Calculated properties

AgKO (I4/mmm, No. 139), cadmium incorporated on the silver sublattice, growth conditions most conducive to defect formation; r2SCAN with HSE06 band edges; charge-state +1 formation energy (E_F at the VB maximum) -0.38 eV; charge-state 0 formation energy (E_F at the VB maximum) 1.62 eV; charge-state -1 formation energy (E_F at the VB maximum) 4.31 eV